Computed values

[DFT-r2SCAN] tetragonal SrCoGa5 (space group P4/mmm): formation energy = -0.21 eV per atom
[DFT-r2SCAN] monoclinic ZrB12H12 (space group C2/c): formation energy = -0.20 eV per atom
[r²SCAN+rVV10] La4HfAs5 (space group I4): formation energy = -1.64 eV per atom
[DFT-r2SCAN] rhombohedral Mn3Ni4Sn (space group R-3m): formation energy = -0.24 eV per atom
[DFT-r2SCAN] Ba2PtGe (space group Amm2): formation energy = -0.79 eV per atom
[DFT-r2SCAN] tetragonal Sc2PtAg (space group P4/mmm): formation energy = -0.81 eV per atom
[r²SCAN+U] cubic Fr3FeF6 (space group Fm-3m): formation energy = -2.86 eV per atom
[DFT-r2SCAN] Li2TaN2F (space group Pmmn): formation energy = -1.88 eV per atom
[DFT-r2SCAN] monoclinic Li2SrNpSe4 (space group P2/m): formation energy = -1.72 eV per atom
[DFT-r2SCAN] tetragonal HgMn(SCN)4 (space group I-4): formation energy = 0.05 eV per atom
[r²SCAN+rVV10] monoclinic Y6Ge2AsSe3 (space group C2/m): formation energy = -1.79 eV per atom
[r²SCAN+U] NdCu3Fe4O12 (space group Im-3): formation energy = -1.57 eV per atom
[r²SCAN+U] trigonal BiCoTeO6 (space group P-31c): formation energy = -1.31 eV per atom
[r²SCAN+rVV10] C2H12FeN10O6 (space group P-1): formation energy = -0.48 eV per atom
[DFT-r2SCAN] Zr3Rh4P4 (space group Immm): formation energy = -1.19 eV per atom
[r²SCAN+U+rVV10] triclinic K2HgMnCl6 (space group P-1): formation energy = -1.62 eV per atom